| compound | system | theory | remark | result |
|---|---|---|---|---|
| SiOCH model surface of methylated a-SiO₂ (2.8 Si-CH₃/nm², 1.4 OH/nm²) | reaction Ru(chd)(CO)3 → Ru(chd)(CO)2* + CO (Ru(chd)(CO)3 = tricarbonyl(1,3-cyclohexadiene)ruthenium), surface cell area 1.45 nm², p = 10 Pa | transition-state theory on rev-vdW-DF2//r²SCAN+rVV10 | not checked against measurements; one patch of a glass that a learned potential made; the slab may have a lower form; with estimated vibrations | Arrhenius activation energy of the gaseous product's desorption step, 250 °C 0.30 eV; log10 of the desorption rate constant of the gaseous product in s⁻¹ at 250 °C 11.7 |
| amorphous Al2O3 with 7.2 OH per nm² | reaction OH* + aniline → NHPh* + H2O, 1.11 nm² cell, gas at 10 Pa | transition-state theory on rev-vdW-DF2//r²SCAN+rVV10 | not checked against measurements; one patch of a glass that a learned potential made; the slab has a lower form | Arrhenius activation energy of the gaseous product's desorption step, 250 °C 0.47 eV; log10 of the desorption rate constant of the gaseous product in s⁻¹ at 250 °C 11.2 |
| amorphous Si3N4 with 4.3 NH2 and 4.3 NH per nm² | reaction N-H* + PCl3 → N-PCl2* + HCl, 1.16 nm² cell, gas at 10 Pa | transition-state theory on r²SCAN+rVV10 | not checked against measurements; its edge-sharing tetrahedra may be unusually reactive; one patch of a glass that a learned potential made; the adsorbed by-product has given its proton to another atom; the slab has a lower form | Arrhenius activation energy of the gaseous product's desorption step, 250 °C 1.16 eV; log10 A (s⁻¹) for desorption of the gaseous product at 250 °C 16.2; log10 of the desorption rate constant of the gaseous product in s⁻¹ at 250 °C 5.1 |
| non-crystalline HfO₂ with 6.7 surface OH groups per square nanometer | reaction [C4H4N]* + HfCl4 → Cl* + [C4H4N]HfCl3 at a full inhibitor layer of pyrrole (bound by pyrrole + OH* → C4H4N* + H2O; 3.3 per nm²), less one molecule per cell,, surface cell area 1.19 nm², p = 10 Pa | transition-state theory on optB88-vdW//r²SCAN+rVV10 | not checked against measurements; in the adsorbed product the ligand only bridges to the surface; one patch of a glass that a learned potential made; the separated products may be too high; with estimated vibrations | Arrhenius activation energy of the gaseous product's desorption step, 250 °C 1.05 eV; log10 of the desorption rate constant of the gaseous product in s⁻¹ at 250 °C 8.4 |